We ran optPBE-vdW on LaYGa2 (P4/mmm) and found that its density of states N(E) averaged over approximately E_F ± 0.2 eV is 0.569 states/eV per atom and its average v_F is 3.995 10⁵ m/s.
When the V(Te)^{0} defect (next to 3 Cd and 1 Hg) in Cd3HgTe4 (Pmm2) (pure-element reservoirs, 32-atom supercell) is calculated with r²SCAN, the formation enthalpy is 1.94 eV.
When Ta substituting for Y in Y2IrPt3Al4 (P-4m2) (1 in 8) is calculated with GGA-PBEsol, the substitution energy E_sub is 3.18 eV.
When Ca2VO3 (C2/m) is calculated with HLE17, the largest on-site spin moment is 2.700 Bohr magnetons.
We ran HSE on a neutral Ag vacancy in Ag2TcI6 (R-3) (36-atom cell) and found that its density of states N(E) averaged over approximately E_F ± 0.4 eV is 0.648 states/eV per atom.
When an ultrathin sheet of VCdI4 (C2/m) (2L) is calculated with DFT-LDA, the electron affinity is 4.43 eV.
When the V(Rh)^{0} defect in La2Rh3Ge (P63/mmc) (supercell size: 36 atoms) is calculated with BEEF-vdW, the density of states N(E) averaged over approximately E_F ± 0.4 eV is 0.687 states/eV per atom.
We ran GGA-PBEsol on Ca2MgTe3 (Immm) and found that its cell volume per atom is 29.5 Å³/atom.
We ran r2SCAN+rVV10 on SrTcO3(110) (C2/m) (film thickness 10.4 Å) and found that its specific surface energy is 1.03 J m⁻².
When the V(H)^{0} defect in AgHS (C2/m) (pure-element reservoirs, 24-atom supercell) is calculated with r²SCAN, the formation enthalpy is 0.96 eV.
We ran v2-sregTM on MgIrP(010) (P21/c) (film thickness 10.3 Å) and found that its density of states N(E) averaged over approximately E_F ± 0.2 eV is 0.366 states/eV per atom.
When the Ca(Tl) defect (next to 3 S) in Tl3SCl (C2/m) (1/18 substitution) is calculated with rVV10, the substitution energy E_sub is -1.98 eV.
We ran r²SCAN on marcasite-type RuN2(100) (film thickness 10.2 Å) and found that its electron work function is 4.42 eV.
When Co4FePtNi12 (P-1) is calculated with EAM (force field), the bulk modulus is 182 GPa.
We ran MACE-MPA-0 (machine-learned potential) on Cu2Ge3O8 (C2/m) (remark: not the ground state; without LO-TO splitting) and found that its maximum zone-center phonon frequency (no LO-TO splitting) is 646 cm^-1.
When YCu2O4 (I41/a) is calculated with r²SCAN, the cell volume per atom is 10.9 Å³/atom.
We ran r²SCAN on MgSc2GeO6 (R3) and found that its formation energy is -3.06 eV/atom.
When Sr8Mg (I4/mmm) is calculated with PET-MAD-S 1.6 (machine-learned potential), the formation energy is 0.03 eV/atom.
When Ta2W3Mo2(10-11) (R-3m) (film thickness 11.4 Å) is calculated with HSE, the electron work function is 3.91 eV.
We ran HISS on Rb2CaZn2Se4(010) (C2/m) (film thickness 4.1 Å) and found that its electron affinity is 1.85 eV.
We ran r²SCAN on Cr2C (Fddd) and found that its density ρ is 7.298 g/cm³, its avg. NN distance r_NN is 2.115 Å, its lattice parameter a is 4.093 Å, its lattice constant b is 7.360 Å, its c is 14.02 Å and its average bond length from C to its 10 closest atoms is 2.134 Å.
We ran HSE on a (11-20) film of Hf2ZnN (about 10 Å thick (on the ordered crystal's own axes), with Mn for the outermost Zn) and found that its calculated VBM–CBM gap is 0.00 eV.
When a neutral Y vacancy (13-fold site) in Y5Ru4Ga (P4/mmm) (40-atom cell) is calculated with GGA-PBEsol, the density of states N(E) averaged over approximately E_F ± 0.4 eV is 0.754 states/eV per atom.
When the Te(Fe)^{0} defect in half-Heusler TiFeTe (pure-element reservoirs, 48-atom supercell) is calculated with MS-PBEl (remark: doubtful: it includes the strain energy of another functional's geometry), the formation enthalpy is 7.91 eV.